DFT results

Cs2Rh3Nb3Te12 in P1 | r²SCAN+rVV10 | formation energy -0.6 eV per atom
Rb2LiGdCl6 in Fm-3m | DFT-r2SCAN | formation energy -2.4 eV per atom
Zr3Ni4As4 in I-42m | DFT-r2SCAN | formation energy -0.8 eV per atom
CaMgRhH6 in F-43m | DFT-r2SCAN | formation energy -0.4 eV per atom
TaMoCo3Si in R3m | DFT-r2SCAN | formation energy -0.3 eV per atom
Cu2UO2(PO4)2 in C2/m | DFT-r2SCAN | formation energy -2.2 eV per atom
GaBrCl2 in C2/m | rev-vdW-DF2 | formation energy -1.1 eV per atom
Sr2RuN2 in I4/mmm | DFT-r2SCAN | formation energy -0.6 eV per atom
RbAuI3 in C2/m | DFT-PBE | formation energy -0.7 eV per atom
V3Ni6C2 in I4/mmm | DFT-r2SCAN | formation energy -0.2 eV per atom
K5CuAs2 in P63/mmc | r²SCAN+rVV10 | formation energy -0.5 eV per atom
perovskite gadolinium nickelate in Pnma | DFT-r2SCAN | formation energy -2.5 eV per atom
CsNaMn2As2 in P4/nmm | r²SCAN+rVV10 | formation energy -0.7 eV per atom
LiCoPdF6 in C2/m | DFT-r2SCAN | formation energy -2.1 eV per atom
SrMgAl in Pnma | DFT-r2SCAN | formation energy -0.2 eV per atom
GaSi2Se in P-3m1 | DFT-PBE | formation energy -0.3 eV per atom
LiYAs in P4/nmm | DFT-PBE | formation energy -1.0 eV per atom
AlOF (aluminum fluoride oxide) in Pmmn | rev-vdW-DF2 | formation energy -3.4 eV per atom
AgBr (silver monobromide) in P63/mmc | DFT-r2SCAN | formation energy -0.4 eV per atom; vs experiment: AgBr (bromargyrite, Fm-3m): formation enthalpy = -100.4 kJ/mol (298 K)
NaLiGeF6 in P-31c | r²SCANh | formation energy -3.0 eV per atom
MgAlPS in Pmc21 | DFT-r2SCAN | formation energy -1.2 eV per atom
Cu3Hg2S2Cl3 in C2/m | r²SCAN+rVV10 | formation energy -0.5 eV per atom
YCu3Ga4O12 in C2/m | DFT-r2SCAN | formation energy -1.7 eV per atom
Tl2Hg3Se4 in C2/c | r²SCAN+rVV10 | formation energy -0.3 eV per atom